First-principles data

At the HSE06 level, an Al vacancy near the interface of pseudomorphic Al0.25Ga0.75N on GaN(0001) (6.1 Å into the Al0.25Ga0.75N from interface 2, the N face, (000-1), of GaN against Al0.25Ga0.75N, at a site bonded to 4 N) (remark: one site in one model; a metastable level; the defect moves or rebonds away from this site; this method missed its lab check; includes rebonding) shows a vertical level above valence band of GaN (charge +3 to +2) of 2.03 eV, a relaxation energy after the vertical transition (charge +3 to +2) of 1.11 eV, a vertical level above valence band of GaN (charge +2 to +3) of -0.32 eV, a relaxation energy after the vertical transition (charge +2 to +3) of 1.24 eV and a mass-weighted displacement ΔQ between the charge states (+3/+2) of 13.7 amu^½ Å.